Calculations on ordered Hg0.25Zn0.75S0.25Te0.75 [P3m1] (+2.4% biaxial strain parallel to (10-10)) with Stillinger-Weber (force field) yield a lowest Γ-point phonon frequency excluding acoustic modes (imaginary reported as negative) of 35.97 cm⁻¹.
With r2SCAN, we obtain for SnLu4C2Sb [P-6m2] (same cell size and shape as Sc4SnC2Sb) a lowest Γ-point phonon frequency excluding acoustic modes (imaginary reported as negative) of 50.53 cm⁻¹.
With PET-OMat-S (machine-learned potential), we obtain for intermetallic HfZrMoRh [P4mm] (P = 6 GPa) a lowest Γ-point phonon frequency excluding acoustic modes (imaginary reported as negative) of 96.21 cm⁻¹.
With BEEF-vdW, we obtain for NiPdAg2O4 (nickel palladium silver oxide) [P2/m] a lowest Γ-point phonon frequency excluding acoustic modes (imaginary reported as negative) of 36.37 cm⁻¹.